First-principles data

KS2Y in P-3m1, no. 164, lattice fixed to that of KBiS2 by LDA -> calculated lowest direct bandgap 2.876 eV
Al3IrMg2 in P6_3/mmc, no. 194 by r²SCAN -> intrinsic resistivity at 300 K 25.3 μΩ cm
Fe2Co3Ni in P4mm by PBEsol+SOC -> average DOS within approximately ±0.2 eV of the Fermi level 1.002 states/eV per atom, maximum local spin moment 2.512 Bohr magnetons, max. abs. orbital moment on a single atom 0.083 Bohr magnetons
Ac2Lu2STe5 in Cm, no. 8 by HSE06 -> theoretical density 7.444 g/cm³, average nearest-neighbor distance ⟨dNN⟩ 2.998 angstrom, lattice parameter a 13.96 angstrom, b-axis length 4.297 angstrom, cell parameter along the c axis 10.97 angstrom, conventional unit cell angle β 92.15 °